| Formula | Symmetry | Case | Functional | Result |
|---|---|---|---|---|
| InAlPAs | P3m1 | - | PBE+D3 | modulus of rigidity (Hill average) 33.54 GPa; isotropic Young's modulus in the Voigt–Reuss–Hill (VRH) scheme 85.88 GPa; C11 111.7 GPa; C12 44.62 GPa; C13 33.63 GPa |
| Cs2AuInBr6 | Fm-3m | on the lattice of Rb2AuInBr6 | DFT (PBE) | nearest-neighbor distance averaged over all atoms 3.002 Å; mean Cs-site bond distance (CN = 12) 3.925 Å |